Ca8Mg2Ir [C2/m] by r2SCAN → size of the Ir NMR quadrupolar coupling C_Q 363 MHz, highest-frequency Ir NQR line 182 MHz
Mg4Au [I4/m, no. 87] by r2SCAN → size of the Au NMR quadrupolar coupling C_Q 48.1 MHz, highest-frequency Au NQR line 24.1 MHz
Ba2SrCu [Cmcm, no. 63] by r2SCAN+rVV10 → size of the Sr NMR quadrupolar coupling C_Q 25.2 MHz, highest-frequency Sr NQR line 4.11 MHz, principal EFG component V_zz at the Cu site -3.41 ×10²¹ V/m², EFG asymmetry (Cu) 0.87, size of the Cu NMR quadrupolar coupling C_Q 18.2 MHz, highest-frequency Cu NQR line 10.2 MHz
LaHfTaIr2 [I-4m2] by r2SCAN → size of the Hf NMR quadrupolar coupling C_Q 2269 MHz, highest-frequency Hf NQR line 486 MHz
La2Ir4AuSn3 [P-4m2, no. 115] by r2SCAN → size of the Au NMR quadrupolar coupling C_Q 30.6 MHz, highest-frequency Au NQR line 15.3 MHz
CeEuCoH6 [F-43m, no. 216] by r2SCAN → size of the Co NMR quadrupolar coupling C_Q 4.40 MHz, highest-frequency Co NQR line 0.944 MHz, principal EFG component V_zz at the H site 0.34 ×10²¹ V/m², EFG asymmetry (H) 0.12, size of the H NMR quadrupolar coupling C_Q 0.024 MHz, highest-frequency H NQR line 0.018 MHz
CaAu2Ge [Cmcm, no. 63] by r2SCAN → size of the Au NMR quadrupolar coupling C_Q 197 MHz, highest-frequency Au NQR line 99.9 MHz
ScIrZn [Cmcm, no. 63] by r2SCAN → size of the Ir NMR quadrupolar coupling C_Q 348 MHz, highest-frequency Ir NQR line 186 MHz
CaMg3Au [P21/m, no. 11] by r2SCAN → size of the Au NMR quadrupolar coupling C_Q 251 MHz, highest-frequency Au NQR line 129 MHz
TiTaRhPt [I-4m2, no. 119] by r2SCAN → size of the Ta NMR quadrupolar coupling C_Q 331 MHz, highest-frequency Ta NQR line 71.0 MHz, principal EFG component V_zz at the Rh site -0.77 ×10²¹ V/m², principal EFG component V_zz at the Pt site -4.89 ×10²¹ V/m², EFG asymmetry (Pt) 0.00
RbCoUS3 [Cmcm, no. 63] by r2SCAN → size of the Co NMR quadrupolar coupling C_Q 45.6 MHz, highest-frequency Co NQR line 9.78 MHz
ScAuSi [P-62m, no. 189] by r2SCAN → size of the Au NMR quadrupolar coupling C_Q 130 MHz, highest-frequency Au NQR line 73.2 MHz
C8H12HgN2S2 [C2/c, no. 15] by r2SCAN+rVV10 → size of the Hg NMR quadrupolar coupling C_Q 366 MHz, highest-frequency Hg NQR line 194 MHz
Zr2IrSi2 [Immm, no. 71] by r2SCAN → size of the Ir NMR quadrupolar coupling C_Q 198 MHz, highest-frequency Ir NQR line 98.9 MHz, EFG asymmetry (Si) 0.52
SrIrIn3Ga [Pmma, no. 51] by r2SCAN → size of the Ir NMR quadrupolar coupling C_Q 58.9 MHz, highest-frequency Ir NQR line 32.5 MHz
Sc6IrBi2 [P-62m, no. 189] by r2SCAN → size of the Bi NMR quadrupolar coupling C_Q 10.5 MHz, highest-frequency Bi NQR line 1.75 MHz
TiCuAu [I4mm, no. 107] by r2SCAN → size of the Cu NMR quadrupolar coupling C_Q 0.243 MHz, highest-frequency Cu NQR line 0.121 MHz, principal EFG component V_zz at the Au site -10.4 ×10²¹ V/m², EFG asymmetry (Au) 0.00, size of the Au NMR quadrupolar coupling C_Q 138 MHz, highest-frequency Au NQR line 69.0 MHz
MgAuGa [Pnma, no. 62] by r2SCAN → size of the Au NMR quadrupolar coupling C_Q 269 MHz, highest-frequency Au NQR line 142 MHz
LaIrIn4 [Cmcm] by r2SCAN → size of the Ir NMR quadrupolar coupling C_Q 148 MHz, highest-frequency Ir NQR line 77.0 MHz
Mg2IrZn3 [R-3m] by r2SCAN → size of the Ir NMR quadrupolar coupling C_Q 144 MHz, highest-frequency Ir NQR line 72.1 MHz
TiNbRhIr [I-4m2, no. 119] by r2SCAN → size of the Ir NMR quadrupolar coupling C_Q 13.5 MHz, highest-frequency Ir NQR line 6.75 MHz
Mn2Fe2IrPtAl2 [P-4m2, no. 115] by r2SCAN → size of the Ir NMR quadrupolar coupling C_Q 184 MHz, highest-frequency Ir NQR line 105 MHz, principal EFG component V_zz at the Pt site -10.5 ×10²¹ V/m², EFG asymmetry (Pt) 0.76
SrMgAgAu [R3m] by r2SCAN → size of the Au NMR quadrupolar coupling C_Q 270 MHz, highest-frequency Au NQR line 135 MHz
Ba8In2Bi [C2/m, no. 12] by r2SCAN → size of the Bi NMR quadrupolar coupling C_Q 135 MHz, highest-frequency Bi NQR line 22.5 MHz
Sc4RuIr2 [R-3m, no. 166] by r2SCAN → size of the Ir NMR quadrupolar coupling C_Q 14.2 MHz, highest-frequency Ir NQR line 7.12 MHz
Rb2IrF6 [P-3m1, no. 164] by r2SCAN → size of the Ir NMR quadrupolar coupling C_Q 869 MHz, highest-frequency Ir NQR line 435 MHz
MgHgZnF6 [P-31c, no. 163] by r2SCAN → size of the Hg NMR quadrupolar coupling C_Q 5.77 MHz, highest-frequency Hg NQR line 2.88 MHz
Ti2Ta8Ir [C2/m, no. 12] by r2SCAN → size of the Ir NMR quadrupolar coupling C_Q 72.3 MHz, highest-frequency Ir NQR line 36.5 MHz
CaIrPdGe2 [I-4m2] by r2SCAN → size of the Ir NMR quadrupolar coupling C_Q 187 MHz, highest-frequency Ir NQR line 93.4 MHz
KAu(SO4)2 [C2/c, no. 15] by r2SCAN → size of the Au NMR quadrupolar coupling C_Q 69.7 MHz, highest-frequency Au NQR line 35.5 MHz
Ni6Au2NS [R-3m, no. 166] by r2SCAN → size of the Au NMR quadrupolar coupling C_Q 41.2 MHz, highest-frequency Au NQR line 20.6 MHz
Ti3Mo2Au [P4/mmm, no. 123] by r2SCAN → size of the Au NMR quadrupolar coupling C_Q 378 MHz, highest-frequency Au NQR line 189 MHz